Calculated properties

| crystal | system | functional | remark | result |
|---|---|---|---|---|
| a-La2O3/a-HfO2 interface with a nearby oxygen vacancy | 5.4 Å into the amorphous HfO2 from interface 1, total charge +1, reaction: H in the O vacancy → the vacancy + H on a nearby anion | r2SCAN + harmonic transition-state theory | one path at one site in one model; a higher saddle may be missing; only H's modes are counted; no tunnelling; not checked against measurements | kinetic isotope effect on the forward rate, hydrogen over deuterium (at 125 °C) 0.7; kinetic isotope effect on the forward rate, hydrogen over deuterium (at 400 °C) 1.0; kinetic isotope effect on the reverse rate, hydrogen over deuterium (at 125 °C) 1.4; kinetic isotope effect on the reverse rate, hydrogen over deuterium (at 400 °C) 1.3 |
| regular Si–O bond, near-interface, SiO2 on GaN polar faces | 1.3 Å into the amorphous SiO2 from interface 1, the Ga face, (0001), of GaN against SiO2, total charge 0, reaction: Si-O + NH3 → Si-NH2 + H-O | r2SCAN + harmonic transition-state theory | one path at one site in one model; only H's modes are counted, with one too many at the saddle; no tunnelling; not checked against measurements | kinetic isotope effect on the forward rate, hydrogen over deuterium (at 125 °C) 1.5; kinetic isotope effect on the forward rate, hydrogen over deuterium (at 400 °C) 1.2; kinetic isotope effect on the reverse rate, hydrogen over deuterium (at 125 °C) 1.2; kinetic isotope effect on the reverse rate, hydrogen over deuterium (at 400 °C) 1.2 |
| Ge dangling bond backed by two Si and one Ge near the interface of SiO2 on relaxed Si0.25Ge0.75(001) | 0.9 Å into the Si0.25Ge0.75 from interface 1, total charge 0, reaction: Ge-H → H in one of that atom's back bonds | r2SCAN + harmonic transition-state theory | one path at one site in one model; only H's modes are counted, with one too many at the saddle; no tunnelling; the same calculation in HSE06 missed its lab check | kinetic isotope effect on the forward rate, hydrogen over deuterium (at 125 °C) 1.3; kinetic isotope effect on the forward rate, hydrogen over deuterium (at 400 °C) 1.1 |
| an O vacancy near the interface of SiO2 on 4H-SiC(11-20) | 1.2 Å into the amorphous SiO2 from interface 1, total charge 0, reaction: Si-Si + H2 → Si-H + H-Si | r2SCAN + harmonic transition-state theory | one path at one site in one model; only H's modes are counted; no tunnelling; not checked against measurements | kinetic isotope effect on the forward rate, hydrogen over deuterium (at 125 °C) 1.8; kinetic isotope effect on the forward rate, hydrogen over deuterium (at 400 °C) 1.9; kinetic isotope effect on the reverse rate, hydrogen over deuterium (at 125 °C) 2.8; kinetic isotope effect on the reverse rate, hydrogen over deuterium (at 400 °C) 2.0 |
| O vacancy near the SiO2/Si0.75Ge0.25(110) interface, Si0.75Ge0.25 coherently strained to Si | 0.1 Å into the Si0.75Ge0.25 from interface 1, total charge 0, reaction: Si-Si + H2 → Si-H + H-Si | r2SCAN + harmonic transition-state theory | one path at one site in one model; only H's modes are counted; no tunnelling; not checked against measurements | kinetic isotope effect on the forward rate, hydrogen over deuterium (at 125 °C) 1.9; kinetic isotope effect on the forward rate, hydrogen over deuterium (at 400 °C) 2.0; kinetic isotope effect on the reverse rate, hydrogen over deuterium (at 125 °C) 2.2; kinetic isotope effect on the reverse rate, hydrogen over deuterium (at 400 °C) 1.8 |
| Ge dangling bond back-bonded to three Ge atoms near the GeO2/Ge(001) interface | 0.9 Å into the Ge from interface 1, total charge 0, reaction: Ge-H → bare Ge + H on a nearby anion | r2SCAN + harmonic transition-state theory | one path at one site in one model; only H's modes are counted; no tunnelling; not checked against measurements | kinetic isotope effect on the forward rate, hydrogen over deuterium (at 125 °C) 2.3; kinetic isotope effect on the forward rate, hydrogen over deuterium (at 400 °C) 1.8 |
| threefold-coordinated Ga atom with one dangling bond and three N neighbours, near the interface between SiO2 and the polar faces of Al0.25Ga0.75N | 0.6 Å into the Al0.25Ga0.75N from interface 1, the metal face, (0001), of Al0.25Ga0.75N against SiO2, total charge 0, reaction: Ga-H + H′2 → Ga-H′ + HH′ | r2SCAN + harmonic transition-state theory | one path at one site in one model; more than one step, with one saddle converged; only H's modes are counted, with one too many at the saddle; no tunnelling; not checked against measurements | kinetic isotope effect on the forward rate, hydrogen over deuterium (at 125 °C) 1.7; kinetic isotope effect on the forward rate, hydrogen over deuterium (at 400 °C) 1.5; kinetic isotope effect on the reverse rate, hydrogen over deuterium (at 125 °C) 1.7; kinetic isotope effect on the reverse rate, hydrogen over deuterium (at 400 °C) 1.5 |
| dangling bond on an N atom bonded to two Si, near Si3N4/polar-Al0.25Ga0.75N interfaces | 4.8 Å into the amorphous Si3N4 from interface 2, the N face, (000-1), of Al0.25Ga0.75N against Si3N4, total charge 0, reaction: N-H + H′2 → N-H′ + HH′ | r2SCAN + harmonic transition-state theory | one path at one site in one model; more than one step, with one saddle converged; HSE06 and r2SCAN have different tops; only H's modes are counted; no tunnelling; not checked against measurements | kinetic isotope effect on the forward rate, hydrogen over deuterium (at 125 °C) 3.9; kinetic isotope effect on the forward rate, hydrogen over deuterium (at 400 °C) 2.9; kinetic isotope effect on the reverse rate, hydrogen over deuterium (at 125 °C) 3.9; kinetic isotope effect on the reverse rate, hydrogen over deuterium (at 400 °C) 2.9 |